Calculations on a substitutional In impurity at the Al site in tetragonal YSc$_{2}$Al in #99 (substitution level 1/8) with r2SCAN meta-GGA yield an energy of substitution of -0.19 eV.
With HSE03, we obtain for a (110) surface slab of Y$_{3}$Pt$_{2}$Ni (around 12 Å thick, {110} surface in the parent cubic setting, substitutional Co on the outermost Pt sites) a vacuum work function of 3.27 eV.
With r2SCAN meta-GGA, we obtain for rhombohedral Mg$_{4}$RhAu$_{2}$Ag in #166 a formation energy from the elements of -0.49 eV atom⁻¹.
With rev-vdW-DF2, we obtain for Ga2Te5 in C2/m an electron effective mass of 0.40 m0.
Calculations on a neutral S vacancy (6-fold site) in NaCdSbS3 in C2/c (24-atom cell, from the pure elements) with r2SCAN meta-GGA yield a ΔE$_{f}$ of 2.33 eV.
Calculations on a (10$\bar{1}$0)-oriented surface of rhombohedral ScGaN$_{2}$ in #166 (5.4 Å thin film) with HSE06 hybrid DFT yield a surface energy per unit area of 1.55 J m-2.
Calculations on a substitutional Au impurity at the Mg site (site 1 of 2) in triclinic MgS$_{2}$O$_{7}$ in #2 (substitution level 1/4) with HSE06 hybrid DFT yield a calculated maximum gap around the Fermi energy of 3.110 eV, a calculated E$_{gap}$ (HOMO-LUMO) of 2.737 eV, a M$_{tot}$ per cell of 1 μ_B and a highest spin moment of any atom of 0.655 μ_B.
Calculations on Na2UTe2O10 in C2/m with HSEsol yield a calculated maximum gap around the Fermi energy of 3.760 eV and a calculated E$_{gap}$ (HOMO-LUMO) of 3.760 eV.
Calculations on a substitutional Bi impurity at the Ta site in rhombohedral Zr$_{3}$TaS$_{8}$ in #166 (substitution level 1/4) with EV93 yield a near-Fermi-level density of states (DOS, window half-width ≈ 0.4 eV) of 0.268 states/eV per atom.
With r2SCAN meta-GGA, we obtain for Ba substituting for Nb in NbIr in P4/mmm (1 in 16) an energy of substitution of 4.81 eV.
Calculations on a (101) film of Ti2Pd (about 12 Å thick, with Hf for the outermost Ti) with optPBE-vdW yield a vacuum work function of 3.48 eV.
Calculations on the (100) surface of CsK2OsO4 in I-4m2 (16.0 Å film) with r2SCAN meta-GGA yield an electron affinity (EA) of 3.11 eV.
With r2SCAN meta-GGA, we obtain for the (100) surface of Y2Al3Si2 in C2/m (14.9 Å film) an average nearest-neighbor distance of 2.653 Å, a slab thickness between the outermost nuclei of 13.39 Å and a minimum distance between any two atoms of 2.357 Å.
Calculations on orthorhombic SrHfO$_{3}$ in #46 with SevenNet-l3i5 (machine-learned potential) yield an average volume per atom of 15.3 Å³/atom.
Calculations on monoclinic BaCaRu$_{3}$O$_{10}$ in #8 with DFT (PBEsol) yield a net magnetic moment μ of 0.04 μB per atom.
Calculations on the neutral Sc vacancy (site 1 of 2) in monoclinic ScAlN$_{2}$ in #10 (24-atom supercell, referenced to the pure elements) with r2SCAN meta-GGA yield a ΔE$_{f}$ of 9.27 eV.
Calculations on a (010)-oriented surface of orthorhombic Zn$_{2}$HfO$_{4}$ in #55 (14.4 Å thin film) with DFT-LDA (remark: doubtful: it includes the strain energy of another functional's geometry) yield a surface energy per unit area of 0.57 J m-2.
Calculations on Zn substituting for Hg (site 1 of 2) in MgCd3Hg2Te6 in P1 (1 in 4) with HSE06 hybrid DFT yield a calculated maximum gap around the Fermi energy of 1.143 eV and a calculated E$_{gap}$ (HOMO-LUMO) of 1.143 eV.
Calculations on a substitutional Au impurity at the Cd site (site 4 of 7) in rhombohedral Cd$_{7}$Se$_{2}$Te$_{5}$ in #160 (substitution level 1/21) with DFT (PBEsol) yield an energy of substitution of 1.82 eV.
With r²SCAN+rVV10, we obtain for a sheet of H3CdSI3 in P1 (4 layers) (remark: doubtful) an IP of 4.72 eV.
Calculations on SrMnIrP2 in I-4m2 with mBEEF yield a near-Fermi-level density of states (DOS, window half-width ≈ 0.2 eV) of 0.517 states/eV per atom.
With r²SCAN+SOC, we obtain for a neutral interstitial H atom in trigonal Y$_{3}$Au$_{2}$Ag$_{3}$ in #157 (periodic cell with 24 atoms) a near-Fermi-level density of states (DOS, window half-width ≈ 0.4 eV) of 0.549 states/eV per atom.
Calculations on a substitutional Br impurity at the F site (site 1 of 3) in a sheet of In$_{3}$SeF$_{7}$ (substitution level 1/21) with r2SCAN meta-GGA yield a unit-cell edge length a of 6.900 Å, a thickness between the outermost atoms of 3.777 Å, an average of the 3 shortest interatomic distances from the doping site of 2.819 Å and an areal strain based on area per atom of 1.487 %.
Calculations on cubic CsMnCl$_{3}$ with BEEF-vdW yield a calculated maximum gap around the Fermi energy of 2.830 eV and a calculated E$_{gap}$ (HOMO-LUMO) of 2.830 eV.
With DFT (PBEsol), we obtain for orthorhombic K$_{3}$RbGe$_{2}$I$_{8}$ in #38 (remark: doubtful: it relaxed to a cell whose proportions differ from the given one's by over 8%) a formation energy from the elements of -1.14 eV atom⁻¹.
With HSE06 hybrid DFT, we obtain for a (11$\bar{2}$0)-oriented surface of rhombohedral SrUO$_{4}$ (3.9 Å thin film) an IP of 5.69 eV.
Calculations on hexagonal ZrAgAl in #194 with r²SCAN+rVV10 (remark: doubtful: it includes the strain energy of another functional's geometry) yield a formation energy from the elements of -0.29 eV atom⁻¹.
Calculations on InAl3Ga2PAs5 in Cm with GFN1-xTB (tight binding) yield an aggregate compressional wave velocity V$_{P}$ of 4.697 km s⁻¹, an aggregate shear-wave velocity V$_{S}$ of 2.420 km s⁻¹ and a Θ$_{D}$ (elastic) of 284.5 K.
With DFT-LDA, we obtain for tetragonal Ba$_{2}$Zn$_{7}$Al in #115 (remark: doubtful: it includes the strain energy of another functional's geometry) a formation energy from the elements of -0.15 eV atom⁻¹.
Calculations on Ta5Mo4Ni in P4/mmm with EAM (force field) yield a bulk elastic modulus of 202 GPa.
With PBEsol+D3(BJ), we obtain for a substitutional As impurity at the S site (site 2 of 3) in triclinic Cd$_{6}$S$_{5}$Se in #1 (substitution level 1/15) (remark: doubtful: the moment doesn't fit the electron count, so bands are partly filled on this k-mesh) a M$_{tot}$ per cell of 0.895 μ_B and a highest spin moment of any atom of 0.168 μ_B.
Calculations on a (10$\bar{1}$0)-oriented surface of trigonal Hf$_{2}$Zr$_{3}$N$_{4}$ in #164 (11.1 Å thin film) with r2SCAN meta-GGA yield a vacuum work function of 3.60 eV.